DFT results

r2SCAN+rVV10 gives the etch step (*Si)2(*SiCl)GeCl + Cl2(g) → (*Si)2GeCl2 + *SiCl2 (Cl2 breaking the Ge-Si dimer bond) on Si0.5Ge0.5(100)-(2×1), with one Cl on each dimer atom (starting geometry around one Ge atom: Ge-Cl bond of 2.16 Å, Ge-Si bonds of 2.40, 2.41 and 2.46 Å, in a cell of 1.22 nm²) (remark: not checked against measurements; one random arrangement of the alloy) an E_ads before reaction (negative = bound) of -0.20 eV, a reaction energy relative to the separated reactants of -1.63 eV and a ΔE (separated reactants → product, best site) of -1.70 eV. HSE06-D3(BJ)//r2SCAN+rVV10 gives the reaction S-H* + Hf(NMe2)4 → S-Hf(NMe2)3* + HNMe2 (first ligand exchange) on Ge(100)-(2×1) with one SH and one H per dimer, all SH on the same side of the dimer row (surface cell area 1.28 nm²) (remark: not checked against measurements; the reference surface relaxed to a lower form) an E_ads before reaction (negative = bound) of -0.77 eV, a reaction energy from separated reactants to separated products of -1.29 eV, a reaction energy from separated reactants to adsorbed products, before desorption of -1.69 eV and a desorption energy E_des (gaseous product) of 0.40 eV. RPBE//r2SCAN+rVV10 gives the reaction SiH3CH3(g) → SiH2CH3* + H* (dissociative adsorption) at the two atoms of one dimer (bare Si and bare Si) on Si(001)-(2×1):Cl surface, apart from the reacting sites (surface cell area 2.36 nm²) (remark: not checked against measurements) an E_ads before reaction (negative = bound) of -0.13 eV and a reaction energy from separated reactants to product of -1.67 eV. HSE06-D3(BJ)//r2SCAN+rVV10 gives the ligand transfer O* + TiF4 → O-TiF3* + F*, which hands F to a top Si atom (originally bonded to 4 O) on amorphous SiO2 with 1.4 free OH per nm² (1.45 nm² cell) (remark: not checked against measurements; one patch of a glass that a learned potential made; the site is in a strained three-membered ring; the surface is metastable, as it has a lower form) an E_ads before reaction (negative = bound) of -0.95 eV and a reaction energy relative to the separated reactants of -2.00 eV. rev-vdW-DF2//r2SCAN+rVV10 gives the reaction GaCl3(g) → GaCl2* + Cl* (dissociative adsorption; GaCl2 goes to the Ga atom and Cl to the N atom) at two bonded surface atoms (bare Ga and bare N) on clean (11-20)-oriented GaN surface (surface cell area 1.14 nm²) (remark: not checked against measurements) an E_ads before reaction (negative = bound) of -2.76 eV and a ΔE_rxn from the separated reactants to the product, at the most favourable site found of -1.18 eV. rev-vdW-DF2//r2SCAN+rVV10 predicts that the reaction N2H4(g) → N2H3* + H* (dissociative adsorption; N2H3 goes to the Al atom and H to the N atom) at two bonded surface atoms (bare Al and bare N) on clean (10-10)-oriented AlN surface (surface cell area 1.23 nm²) (remark: not checked against measurements) has an E_ads before reaction (negative = bound) of -2.55 eV and a reaction energy from separated reactants to product of -3.46 eV. HSE06-D3(BJ)//r2SCAN+rVV10 gives the etch step *SnF + HCl(g) → *SnF-Cl + H (on 1 F) (HCl splitting its H-Cl bond) on fluorinated rutile SnO2(110) surface with 4.7 terminal and 4.7 bridging F atoms per nm² (surface unit cell of 1.29 nm²) (remark: not checked against measurements; sensitive to the slab's thickness) an E_ads before reaction (negative = bound) of -0.33 eV. RPBE//r2SCAN+rVV10 gives the etch step (*N)2(*NH)SiF + H2O(g) → (*N)2SiF(OH)···*NH2 (H2O adding across the Si-N back bond (to *NH); biaxially strained by -4%) on NH2/NH-terminated β-Si3N4(0001) (6.0 NH2/nm², 6.0 NH/nm²) (1.38 nm² supercell) (remark: not checked against measurements) an adsorption energy E_ads before reaction (negative = exothermic) of -0.15 eV and a product energy relative to the separated reactants of 1.39 eV. rev-vdW-DF2//r2SCAN+rVV10 gives the reaction N2(g) → N2* (addition to dangling bonds; one N atom bonds to each site) at two neighbouring top atoms (bare Si and bare Si) on otherwise H-covered 4H-SiC(0001) (0.98 nm² cell) (remark: not checked against measurements; its electronic state is in doubt) an E_ads before reaction (negative = bound) of -0.09 eV and a reaction energy from separated reactants to product of -0.80 eV. r2SCAN+rVV10 predicts that the ligand transfer O* + BBr3 → O-BBr2* + Br*, which hands Br to a top Al atom (originally bonded to 3 O) on α-Al2O3 (0001), clean surface (surface unit cell of 1.37 nm²) (remark: not checked against measurements) has an E_ads before reaction (negative = bound) of -2.45 eV and a reaction energy relative to the separated reactants of -3.32 eV. RPBE//r2SCAN+rVV10 gives the reaction GeH4(g) → GeH3* + H* (dissociative adsorption; GeH3 goes to the P atom and H to the Si atom) at the two atoms of one dimer (bare Si and bare P) on clean Si(001)-(2×1) surface (surface cell area 2.36 nm²) (remark: not checked against measurements) an E_ads before reaction (negative = bound) of 0.17 eV and a reaction energy from separated reactants to product of -1.01 eV. r2SCAN+rVV10 gives the ligand transfer O* + COF2 → O-COF* + F*, which hands F to a top Hf atom (originally bonded to 5 O) on bare a-HfO2 (surface unit cell of 1.19 nm²) (remark: not checked against measurements; one patch of a glass that a learned potential made) an E_ads before reaction (negative = bound) of -2.22 eV, a reaction energy relative to the separated reactants of -3.31 eV and a ΔE (separated reactants → product, best site) of -3.46 eV. HSE06-D3(BJ)//r2SCAN+rVV10 with a CCSD(T) cluster correction predicts that the reaction Si2H6(g) → SiH3* + SiH3* (dissociative adsorption; SiH3 goes to the As atom and SiH3 to the Si atom) at the two atoms of one dimer (bare Si and bare As) on otherwise H-covered Si(001)-2×1 (2.36 nm² cell) (remark: not checked against measurements) has an E_ads before reaction (negative = bound) of -0.41 eV. ωB97M-V//r2SCAN+rVV10 gives the reaction OH* + aniline → NHPh* + H2O (surface group's replacement) on hydroxylated monoclinic-phase ZrO2 (-111), bridging OH site density 4.5 per nm² (surface cell area 1.33 nm²) (remark: not checked against measurements) an E_ads before reaction (negative = bound) of -1.53 eV. HSE06-D3(BJ)//r2SCAN+rVV10 gives the ligand transfer O* + CCl4 → O-CCl3* + Cl*, which hands Cl to a top Zn atom (originally bonded to 3 O) on clean wurtzite ZnO(10-10) surface (surface unit cell of 1.34 nm²) (remark: not checked against measurements) an E_ads before reaction (negative = bound) of -0.79 eV. r2SCAN+rVV10 predicts that the ligand transfer O* + Hacac → O-H* + acac*, which hands acac to a top Cu atom (originally bonded to 1 O) on clean Cu2O(111) slab (surface unit cell of 1.24 nm²) (remark: not checked against measurements) has an E_ads before reaction (negative = bound) of -1.47 eV and a reaction energy relative to the separated reactants of -1.41 eV.